{"compound": "amorphous multicomponent oxide with In, Ga and Zn cations in a mole ratio of 1:3:6", "system": "O atom (bonded to 1 In and 3 Zn; 3.45 Å from the defect) at interstitial H (charge -1; as H on metal; nearest metals Ga at 1.7 Å, Zn at 1.8 Å, Ga at 2.2 Å, Ga at 2.6 Å and In at 3.5 Å)", "method": "HSE06 on r²SCAN geometries", "remark": "such values missed their lab check; a learned potential made the glass; usually not the lowest form at this charge", "quadrupole coupling C_Q of ¹⁷O [MHz]": 2.79}
{"compound": "a-InGaZnO4 at a low density of 5.24 g/cm³", "system": "O atom (bonded to 1 In, 1 Ga and 2 Zn at 1.90 to 2.19 Å), pristine structure from quench run 5", "method": "r2SCAN", "remark": "such values missed their lab check; a learned potential made the glass; the sign means little, as η is near 1", "quadrupole coupling C_Q of ¹⁷O [MHz]": -3.07, "field-gradient asymmetry η": 0.91}
{"compound": "amorphous multicomponent oxide with In, Ga and Zn cations in a mole ratio of 1:3:2", "system": "O atom (bonded to 2 Ga and 2 Zn; 3.80 Å from the defect) at interstitial H (charge -1; as H on metal; nearest metals In at 1.8 Å, Zn at 2.2 Å, Zn at 2.9 Å, Zn at 2.9 Å and Ga at 3.1 Å)", "method": "HSE06 on r²SCAN geometries", "remark": "such values missed their lab check; a learned potential made the glass; usually not the lowest form at this charge; includes a lasting rearrangement of the glass", "quadrupole coupling C_Q of ¹⁷O [MHz]": 4.08}
{"compound": "amorphous In-Ga-Zn oxide (In:Ga:Zn = 5:1:3)", "system": "O atom (bonded to 2 In and 1 Ga; 3.87 Å from the defect) at interstitial H (charge -1; as a hydroxyl; nearest metals Ga at 2.4 Å, Ga at 2.5 Å, In at 2.6 Å, Zn at 3.0 Å and In at 3.1 Å)", "method": "r2SCAN", "remark": "such values missed their lab check; a learned potential made the glass; it may ionize in a larger cell; metals trap two of the electrons, and in HSE06 such forms are almost never as stable as charge +1; includes a lasting rearrangement of the glass", "quadrupole coupling C_Q of ¹⁷O [MHz]": 3.97, "field-gradient asymmetry η": 0.49}
{"compound": "amorphous multicomponent oxide with In, Ga and Zn cations in a mole ratio of 3:2:1", "system": "O atom (bonded to 3 Ga; 2.39 Å from the defect) at an O vacancy holding one H (charge -1; as H on metal; the missing O was bonded to 2 In and 2 Ga; nearest metals In at 2.0 Å, In at 2.3 Å, Ga at 2.3 Å, Ga at 2.3 Å and In at 2.9 Å)", "method": "LAK on r²SCAN geometries", "remark": "such values missed their lab check; a learned potential made the glass; it may ionize in a larger cell; metals trap two of the electrons, and in HSE06 such forms are almost never as stable as charge +1", "quadrupole coupling C_Q of ¹⁷O [MHz]": 5.05}
{"compound": "amorphous multicomponent oxide with In, Ga and Zn cations in a mole ratio of 10:1:1", "system": "O atom (bonded to 2 In and 1 Ga at 1.88 to 2.40 Å), pristine structure from quench run 4", "method": "r²SCAN with semicore states", "remark": "such values missed their lab check; a learned potential made the glass", "quadrupole coupling C_Q of ¹⁷O [MHz]": 3.64}
{"compound": "amorphous multicomponent oxide with In, Ga and Zn cations in a mole ratio of 3:1:2", "system": "O atom (bonded to 1 In and 3 Zn at 1.98 to 2.20 Å), pristine structure from quench run 3", "method": "r2SCAN", "remark": "such values missed their lab check; a learned potential made the glass", "quadrupole coupling C_Q of ¹⁷O [MHz]": -3.17, "field-gradient asymmetry η": 0.79}
{"compound": "amorphous indium-gallium oxide (1:5 In:Ga)", "system": "O atom (bonded to 4 Ga; to 3 Ga without the defect; 4.00 Å from the defect) at an O vacancy holding one H (charge -1; as H on metal; the missing O was bonded to 3 Ga; nearest metals Ga at 1.6 Å, In at 1.8 Å, Ga at 2.1 Å, Ga at 3.1 Å and Ga at 3.4 Å)", "method": "LAK on r²SCAN geometries", "remark": "such values missed their lab check; a learned potential made the glass; metals trap two of the electrons, and in HSE06 such forms are almost never as stable as charge +1; the sign means little, as η is near 1", "quadrupole coupling C_Q of ¹⁷O [MHz]": -1.46}
{"compound": "amorphous indium-zinc oxide (1:1 In:Zn)", "system": "O atom (bonded to 1 In and 3 Zn; 3.76 Å from the defect) at interstitial H (charge -1; as H on metal; nearest metals In at 1.8 Å, Zn at 1.9 Å, In at 2.5 Å, In at 2.8 Å and Zn at 2.8 Å)", "method": "LAK on r²SCAN geometries", "remark": "such values missed their lab check; a learned potential made the glass; usually not the lowest form at this charge", "quadrupole coupling C_Q of ¹⁷O [MHz]": -1.53}
{"compound": "amorphous multicomponent oxide with In, Ga and Zn cations in a mole ratio of 1:1:2", "system": "O atom (bonded to 4 Zn at 1.93 to 2.04 Å), pristine structure from quench run 5", "method": "HSE06 on r²SCAN geometries", "remark": "such values missed their lab check; a learned potential made the glass", "quadrupole coupling C_Q of ¹⁷O [MHz]": 1.61}
{"compound": "amorphous indium-zinc oxide (1:2 In:Zn)", "system": "O atom (bonded to 3 In and 1 Zn; 2.56 Å from the defect) at interstitial H (charge -1; as H on metal; nearest metals Zn at 1.6 Å, In at 2.3 Å, In at 2.5 Å, Zn at 2.8 Å and In at 3.1 Å)", "method": "LAK on r²SCAN geometries", "remark": "such values missed their lab check; a learned potential made the glass; the structure isn't a minimum in HSE06; usually not the lowest form at this charge; includes a lasting rearrangement of the glass", "quadrupole coupling C_Q of ¹⁷O [MHz]": 3.25}
{"compound": "amorphous multicomponent oxide with In, Ga and Zn cations in a mole ratio of 1:2:1", "system": "O atom (bonded to 2 Ga and 1 Zn at 1.83 to 2.09 Å), pristine structure from quench run 2", "method": "HSE06 on r²SCAN geometries", "remark": "such values missed their lab check; a learned potential made the glass", "quadrupole coupling C_Q of ¹⁷O [MHz]": 4.19}
{"compound": "amorphous multicomponent oxide with In, Ga and Zn cations in a mole ratio of 1:4:1", "system": "O atom (bonded to 3 Ga and 1 Zn; to 2 Ga and 2 Zn without the defect; 3.97 Å from the defect) at an O vacancy holding one H (charge -1; as H on metal; the missing O was bonded to 3 Ga; nearest metals Ga at 1.8 Å, Ga at 2.0 Å, Ga at 2.3 Å, In at 2.8 Å and Ga at 2.9 Å)", "method": "LAK on r²SCAN geometries", "remark": "such values missed their lab check; a learned potential made the glass; metals trap two of the electrons, and in HSE06 such forms are almost never as stable as charge +1; includes a lasting rearrangement of the glass", "quadrupole coupling C_Q of ¹⁷O [MHz]": -3.14}
{"compound": "amorphous multicomponent oxide with In, Ga and Zn cations in a mole ratio of 5:1:6", "system": "O atom (bonded to 4 In; 2.82 Å from the defect) at an O vacancy (charge +2; the missing O was bonded to 2 In and 1 Zn; nearest metals Zn at 2.1 Å, In at 2.4 Å, In at 2.4 Å, Zn at 3.0 Å and In at 3.3 Å)", "method": "LAK on r²SCAN geometries", "remark": "such values missed their lab check; a learned potential made the glass; includes a lasting rearrangement of the glass", "quadrupole coupling C_Q of ¹⁷O [MHz]": 0.97}
{"compound": "amorphous Ga-Zn oxide (Ga:Zn = 1:2)", "system": "O atom (neighbours Zn at 1.87 Å (which has 4 O), Zn at 1.89 Å (4 O), Zn at 2.01 Å (3 O), Zn at 2.16 Å (4 O); 2.58 Å from the defect) at an O vacancy holding one H (charge -1; as H on metal; the missing O was bonded to 2 Ga and 1 Zn; nearest metals Ga at 1.6 Å, Ga at 1.7 Å, Zn at 2.1 Å, Zn at 2.6 Å and Zn at 3.5 Å)", "method": "HSE06 on r²SCAN geometries", "remark": "such values missed their lab check; a learned potential made the glass; metals trap two of the electrons, and in HSE06 such forms are almost never as stable as charge +1", "quadrupole coupling C_Q of ¹⁷O [MHz]": 2.94, "field-gradient asymmetry η": 0.50}
{"compound": "amorphous gallium-zinc oxide (2:1 Ga:Zn)", "system": "O atom (bonded to 2 Ga and 1 Zn; 2.67 Å from the defect) at interstitial H (charge -1; as a hydroxyl; nearest metals Ga at 2.5 Å, Ga at 2.5 Å, Zn at 2.6 Å, Zn at 2.7 Å and Ga at 3.1 Å)", "method": "LAK on r²SCAN geometries", "remark": "such values missed their lab check; a learned potential made the glass; metals trap two of the electrons, and in HSE06 such forms are almost never as stable as charge +1; includes a lasting rearrangement of the glass", "quadrupole coupling C_Q of ¹⁷O [MHz]": 4.92}
{"compound": "amorphous multicomponent oxide with In, Ga and Zn cations in a mole ratio of 2:1:2", "system": "O atom (bonded to 1 In, 1 Ga and 1 Zn; to 2 In, 1 Ga and 1 Zn without the defect; 2.86 Å from the defect) at an O vacancy holding two H (charge 0; as two H on metals; the missing O was bonded to 2 In, 1 Ga and 1 Zn; nearest metals Zn at 1.9 Å, In at 2.2 Å, Ga at 2.3 Å, In at 2.6 Å and Zn at 3.1 Å)", "method": "r2SCAN", "remark": "such values missed their lab check; a learned potential made the glass; includes a lasting rearrangement of the glass", "quadrupole coupling C_Q of ¹⁷O [MHz]": -2.22, "field-gradient asymmetry η": 0.49}
{"compound": "amorphous multicomponent oxide with In, Ga and Zn cations in a mole ratio of 3:1:1", "system": "O atom (bonded to 4 In; 3.75 Å from the defect) at an O vacancy holding one H (charge -1; as H on metal; the missing O was bonded to 3 In; nearest metals In at 1.8 Å, In at 2.0 Å, In at 2.5 Å, Zn at 2.6 Å and In at 3.6 Å)", "method": "LAK on r²SCAN geometries", "remark": "such values missed their lab check; a learned potential made the glass; metals trap two of the electrons, and in HSE06 such forms are almost never as stable as charge +1", "quadrupole coupling C_Q of ¹⁷O [MHz]": -1.28}
{"compound": "amorphous multicomponent oxide with In, Ga and Zn cations in a mole ratio of 4:2:3", "system": "O atom (bonded to 2 In and 2 Ga; 3.69 Å from the defect) at interstitial H (charge +1; as a hydroxyl; nearest metals Zn at 2.3 Å, Zn at 2.6 Å, Zn at 2.7 Å, In at 2.8 Å and In at 2.8 Å)", "method": "HSE06 on r²SCAN geometries", "remark": "such values missed their lab check; a learned potential made the glass", "quadrupole coupling C_Q of ¹⁷O [MHz]": 2.55}
{"compound": "amorphous indium-gallium oxide (3:1 In:Ga)", "system": "O atom (bonded to 3 In and 1 Ga at 1.89 to 2.27 Å), pristine structure from quench run 1", "method": "LAK on r²SCAN geometries", "remark": "such values missed their lab check; a learned potential made the glass", "quadrupole coupling C_Q of ¹⁷O [MHz]": 2.79}
{"compound": "amorphous multicomponent oxide with In, Ga and Zn cations in a mole ratio of 2:1:1", "system": "O atom (bonded to 3 In and 1 Zn; 3.39 Å from the defect) at interstitial H (charge -1; as a hydroxyl; nearest metals In at 2.7 Å, In at 2.8 Å, In at 2.9 Å, Ga at 2.9 Å and Ga at 2.9 Å)", "method": "LAK on r²SCAN geometries", "remark": "such values missed their lab check; a learned potential made the glass; metals trap two of the electrons, and in HSE06 such forms are almost never as stable as charge +1; includes a lasting rearrangement of the glass", "quadrupole coupling C_Q of ¹⁷O [MHz]": 2.84}
{"compound": "amorphous indium-zinc oxide (2:1 In:Zn)", "system": "O atom (bonded to 3 In and 1 Zn; 3.77 Å from the defect) at interstitial H (charge +1; as a hydroxyl; nearest metals Zn at 2.7 Å, In at 2.7 Å, In at 2.9 Å, Zn at 3.0 Å and In at 3.2 Å)", "method": "r2SCAN", "remark": "such values missed their lab check; a learned potential made the glass", "quadrupole coupling C_Q of ¹⁷O [MHz]": 2.66, "field-gradient asymmetry η": 0.62}
{"compound": "glassy In2O3", "system": "O atom (bonded to 3 In; 3.60 Å from the defect) at interstitial H (charge +1; as a hydroxyl; nearest metals In at 2.5 Å, In at 2.6 Å, In at 2.7 Å, In at 2.7 Å and In at 2.7 Å)", "method": "HSE06 on r²SCAN geometries", "remark": "such values missed their lab check; a learned potential made the glass", "quadrupole coupling C_Q of ¹⁷O [MHz]": 4.96}
{"compound": "amorphous multicomponent oxide with In, Ga and Zn cations in a mole ratio of 2:2:1", "system": "O atom (bonded to 2 In and 1 Zn at 1.97 to 2.15 Å), pristine structure from quench run 3", "method": "r²SCAN with semicore states", "remark": "such values missed their lab check; a learned potential made the glass", "quadrupole coupling C_Q of ¹⁷O [MHz]": 4.10}